MnNiCu2 (I4/mmm), (100) surface, 5.3 Å film by HSE12s => WF 4.04 eV
MnFe2PdNi2 (P4/mmm), (110) slab, 5.5 Å film by r²SCAN => WF 4.51 eV
NbSn2 (I4/mmm), (001) slab, 13.9 Å film by r2SCAN+D3(BJ)-ATM => WF 4.01 eV
CaAu2GaGe (P4/nmm), (100) slab, 8.6 Å film by LDA => WF 4.14 eV
SrNi4P2 (P42/mnm), (001) slab, 5.2 Å film by HSE => WF 3.31 eV
V4MoMn5 (P4/mmm), (101) slab, 11.2 Å film by r2SCAN+rVV10 => WF 4.01 eV
Ti3ZnAl (Cmcm), (001) surface, 7.8 Å film by HSE => WF 3.82 eV
ZrMoGe (Pnma), (001) surface, 12.4 Å film by r²SCAN => WF 4.17 eV